DFT results

compound, space group, case, theory, remark, result
trigonal bismuth tantalum carbide BiTaC₂, P3m1, on the lattice of BiVC2, LDA, -, DOS near EF (about ±0.4 eV) 0.350 states/eV per atom
B6AlP7, R3m, -, revPBE+D3(BJ), -, DOS near EF (about ±0.4 eV) 0.091 states/eV per atom
tetragonal La-Co-In-Ga compound La₂CoIn₅Ga₅, I4̄m2, +0.5% biaxial strain in the (100) plane, PBEsol, -, DOS near EF (about ±0.4 eV) 0.395 states/eV per atom
trigonal yttrium scandium indium antimonide Y₃Sc₂InSb₆, P3m1, -, r2SCAN, -, DOS near EF (about ±0.4 eV) 0.279 states/eV per atom; shear modulus (VRH average) 30.68 GPa; E_VRH 79.22 GPa; elastic tensor component C11 106.2 GPa; elastic tensor component C12 36.49 GPa; elastic tensor component C13 46.37 GPa
orthorhombic magnesium copper oxide Mg₅CuO₆, Cmmm, -, PBEsol, -, DOS near EF (about ±0.4 eV) 0.160 states/eV per atom; spin polarization near the Fermi level -19.87 %; max. atomic spin moment ms 0.322 Bohr magnetons
monoclinic SnGeSe₄, P2₁/c, +1.6% uniaxial strain along [010], LDA, doubtful, DOS near EF (about ±0.4 eV) 0.258 states/eV per atom
half-Heusler PtMnSb, -, -, WC, doubtful, DOS near EF (about ±0.4 eV) 0.273 states/eV per atom
Ta3Al3C5, P63/mmc, -, r2SCAN, -, DOS near EF (about ±0.4 eV) 0.246 states/eV per atom
hexagonal titanium germanide Ti₅Ge₃, P6₃/mcm, -, LDA, -, DOS near EF (about ±0.4 eV) 0.738 states/eV per atom
LiSr2Ge3, Pnnm, -2% uniaxial strain along [010], PBEsol, -, "DOS near EF (about ±0.4 eV) 0.250 states/eV per atom; ΔE vs. the undeformed cell 2.493 meV atom⁻¹; uniaxial stress (+ tensile, − compressive) -1.665 GPa"
orthorhombic Mo₃VGe₄Si₄, Imm2, +2.4% biaxial strain in the (001) plane, r2SCAN, -, DOS near EF (about ±0.4 eV) 0.283 states/eV per atom; ΔE vs. the undeformed cell 20.03 meV atom⁻¹; mean biaxial stress (tension positive) 9.046 GPa
tetragonal Cu-Fe-Co-Ni compound CuFe₂Co₂Ni₇, P4̄m2, +3.38% shear strain between [110] and [001], PBE, -, DOS near EF (about ±0.4 eV) 0.961 states/eV per atom; spin polarization near the Fermi level -55.25 %; max. atomic spin moment ms 2.640 Bohr magnetons
monoclinic Nb₂Ti₄C₃N₃, Pm, -0.8% biaxial strain in the (001) plane, r2SCAN, -, DOS near EF (about ±0.4 eV) 0.313 states/eV per atom; ΔE vs. the undeformed cell 2.437 meV atom⁻¹; mean biaxial stress (tension positive) -4.568 GPa
triclinic Si₆C₄SnGe, P1, -, optB88-vdW, -, DOS near EF (about ±0.4 eV) 0.198 states/eV per atom
orthorhombic titanium vanadium tungsten nitride TiV₂W₃N₆, Imm2, +3% uniaxial strain along [001], r2SCAN, -, "DOS near EF (about ±0.4 eV) 0.359 states/eV per atom; ΔE vs. the undeformed cell 15.33 meV atom⁻¹; uniaxial stress (+ tensile, − compressive) 16.99 GPa"
tetragonal tungsten chromium oxide W₂CrO₉, P4/mmm, on the lattice of W2MoO9, PBEsol, -, DOS near EF (about ±0.4 eV) 0.373 states/eV per atom; spin polarization near the Fermi level -13.37 %; max. atomic spin moment ms 0.147 Bohr magnetons